We ran LDA (VWN) on MgPtGa3 [I4mm, no. 107] and found that its density of states within about 0.2 eV of the Fermi energy is 0.340 states/eV per atom.
When Ba2YAlO5 [Imma, no. 74] is calculated with DFT-r2SCAN, the CBM effective mass is 0.61 mₑ.
When Sr3SSe2 [P-3m1, no. 164] (uniaxially strained by +0.5% along [1-100]) is calculated with HSE06+BSE, the real part of the complex refractive index at 589 nm with excitonic effects is 2.468.
We ran DFT-HSE06 on YZrZn4 [F-43m, no. 216] and found that its bulk elastic modulus is 84 GPa.
When Rb3LuBrCl5 [P1] is calculated with r²SCAN+D4, the mean high-frequency relative permittivity is 2.436 and the zero-frequency electronic refractive index (directional average) is 1.561.
We ran HISS on Sc3PdC [I4/mcm, no. 140] and found that its density of states within about 0.2 eV of the Fermi energy is 0.600 states/eV per atom.
We ran PET-OMAD-S (machine-learned potential) on TaAu [P4/nmm, no. 129] and found that its bulk elastic modulus is 189 GPa.
We ran DFT-r2SCAN on ZnSnF6 [R-3, no. 148] ((0001) biaxial strain, ε_∥ = +3%, ε_⊥ = 0) and found that its energy relative to the unstrained structure is 2.738 meV per atom and its average in-plane normal stress (+ tensile, − compressive) is 0.989 GPa.